First-principles data

formula & space group & case & theory & remark & substitution energy [eV] \\
\hline
In2Al3P2As3 & Cm & Hg substituting for Al (next to 1 As and 3 P), 1 in 15 & r²SCAN+D3(BJ) & - & 2.3 \\
Rh$_7$ScCa$_2$P$_3$ & I$\bar{4}$m2 & lanthanum substituting for calcium, 1 out of 4 & PET-MAD-S 1.6 (machine-learned potential) & - & -0.9 \\
IrLaSbO$_6$ & P312 & nitrogen substituting for oxygen, 1 out of 18 & GGA-PBEsol & - & 3.2 \\
Bi2InSb3Te9 & P3m1 & Sn substituting for Bi (site 1 of 2), 1 in 6 & HSE06+D3(BJ) & doubtful: it includes the strain energy of another functional's geometry & 0.2 \\
Ga5Al3P8 & Cm & Ge substituting for P (site 4 of 8), 1 in 16 & HSE & doubtful: it includes the strain energy of another functional's geometry & 2.2 \\
Ti4Mo2Si5 & C2/c & Ga substituting for Si (next to 4 Mo, 2 Si and 4 Ti), 1 in 20 & PET-OMAD-S (machine-learned potential) & - & 0.8 \\
Sb$_4$Te$_3$ & C2/m & arsenic substituting for antimony (site 4 of 4), 1 out of 24 & r²SCAN & doubtful: it includes the strain energy of another functional's geometry & 0.4 \\
Hf6InN & R-3 & As substituting for N, 1 in 4 & HSE & - & 3.5 \\
Ba$_5$P$_4$ & Cmce & lanthanum substituting for barium (14-fold site), 1 out of 20 & r²SCAN+D4 & - & 0.3 \\
TiZr$_2$Se$_3$Te$_3$ & Cm & bromine substituting for selenium (next to 3 Zr), 1 out of 9 & r²SCAN & doubtful: it includes the strain energy of another functional's geometry & -0.2 \\
W$_2$Nb$_2$S$_5$Se$_3$ & P1 & tellurium substituting for selenium (site 3 of 3), 1 out of 6 & r²SCAN+rVV10 & - & 0.8 \\
SnGe$_3$Si$_{10}$ & R3m & indium substituting for silicon (site 7 of 10), 1 out of 30 & HSE & - & 1.1 \\
Mo$_2$NbTaS$_8$ & Pmm2 & bismuth substituting for niobium, 1 out of 4 & HSE06+D3(BJ) & - & 5.0 \\
Al$_4$AgPd$_3$Y$_2$ & C222 & platinum substituting for palladium (4-fold site), 1 out of 9 & r²SCAN+SOC & doubtful: it includes the strain energy of another functional's geometry & -0.6 \\
Pd$_4$Sr$_2$PSb$_3$ & P$\bar{4}$m2 & tellurium substituting for phosphorus, 1 out of 4 & r²SCAN+rVV10+SOC & doubtful: it includes the strain energy of another functional's geometry & -0.4 \\
cubic perovskite strontium ferrate(IV) & - & boron substituting for oxygen, 1 out of 24 & HSE & doubtful: it includes the strain energy of another functional's geometry & -5.2 \\